First-principles data

Co2AlSi2 [P-3m1] by r2SCAN+SOC => density of states within about 0.4 eV of the Fermi level 0.319 states/eV per atom